Q: What does LDA give for GaAl3InBAs6 (space group Cm) (remark: doubtful: it includes the strain energy of another functional's geometry)?
A: The enthalpy of mixing ΔH_mix from the Cm end members GaAl4BAs6 and GaIn4BAs6 is 16.03 meV/atom.